Computed values

NaNpSn2Cl8 (space group P-1, #2)
functional: r2SCAN+rVV10
net magnetization: 0.13 T

SrMgZnSn2 (space group I-4m2, #119)
functional: DFT (r2SCAN)
lightness (L*): 80
CIELAB a*: -5
b* value: 2
C*: 5

NaYb(BH4)4 (space group C2/c, #15)
functional: DFT (r2SCAN)
⟨q_Bader⟩(Na): 0.91 e
⟨q_Bader⟩(Yb): 2.00 e
⟨q_Bader⟩(B): 1.76 e
⟨q_Bader⟩(H): -0.62 e

MgWFe4 (space group F-43m, #216)
functional: DFT (r2SCAN)
W 5d PDOS per atom integrated over occupied states: 5.2
normalized first moment of the occupied W 5d projected density of states about EF: -2.77 eV
Fe 3d PDOS per atom integrated over occupied states: 6.8
normalized first moment of the occupied Fe 3d projected density of states about EF: -2.61 eV

CrMn2Ru (space group P4/mmm, #123)
functional: DFT (r2SCAN)
N_3d(EF) of Cr in states/(eV·Cr atom): 0.20
N_3d(EF) of Mn in states/(eV·Mn atom): 0.12
N_4d(EF) of Ru in states/(eV·Ru atom): 0.41

BiSc5Te4 (space group Immm, #71)
functional: r2SCAN+rVV10
Te 5s PDOS per atom integrated over occupied states: 1.7
normalized first moment of the occupied Te 5s projected density of states about EF: -12.94 eV
Te 5p PDOS per atom integrated over occupied states: 4.7
normalized first moment of the occupied Te 5p projected density of states about EF: -4.64 eV

CoNi14Ga (space group Amm2)
functional: DFT (r2SCAN)
magnetic moment: 0.68 μB/atom

La4GeBiS2 (space group P2/m, #10)
functional: r2SCAN+rVV10
compression modulus: 67 GPa